r2SCAN+rVV10 gives the etch step (*O)3Si(CH3) + HCl(g) → (*O)2SiCl(CH3) + *OH (HCl breaking the Si-O back bond) on amorphous SiO$_{2}$ surface bearing 4.1 Si-CH$_{3}$ groups per square nanometer (at the silicon atom originally bound to oxygen at 1.62, 1.64 and 1.67 Å and to carbon at 1.85 Å, with the 1.62 Å bond being cleaved, 1.45 nm² slab model) (remark: may include the release of crowding strain; one patch of a glass that a learned potential made; one site of one small amorphous model) an outward dipole moment of the cell with the products adsorbed, relative to the unreacted surface of -0.11 e Å.
r2SCAN+rVV10 gives the etch step (*N)2(*NH)SiF + H2O(g) → (*N)(*NH)SiF(OH) + *NH (H2O breaking the Si-N back bond (to *N)) on amorphous Si3N4 with 4.3 NH2 and 4.3 NH per nm² (at the Si that starts bonded to F at 1.61, N at 1.70, N at 1.78 and N at 1.82 Å, whose 1.82 Å bond breaks, 1.16 nm² cell) (remark: its edge-sharing tetrahedra may be unusually reactive; one patch of a glass that a learned potential made; one site of one small amorphous model; the surface is metastable, as it has a lower form) an outward dipole moment of the cell with the products adsorbed, relative to the unreacted surface of -0.13 e Å.
r2SCAN+rVV10 gives the etch step (*O)(*Si)(*SiCl)SiCl + Cl2(g) → (*O)(*Si)SiCl2 + *SiCl2 (Cl2 breaking the Si-Si dimer bond; O inserted in one of its back bonds) on Si(100)(2×1) with two Cl atoms per dimer (one on each Si) (1.18 nm² supercell) (remark: the molecule's second half may instead land elsewhere or escape) an outward dipole moment of the cell with the products adsorbed, relative to the unreacted surface of 0.03 e Å.
r2SCAN+rVV10 gives the etch step HF(g) → F (on 1 Ga) + H (on 1 O) (HF splitting its H-F bond, starting over Ga and O) on fluorinated β-Ga2O3(010), with 2.9 terminal F and 8.7 bridging F per nm² (1.37 nm² supercell) (remark: the surface is metastable, as it has a lower form) an outward dipole moment of the cell with the products adsorbed, relative to the unreacted surface of -0.06 e Å.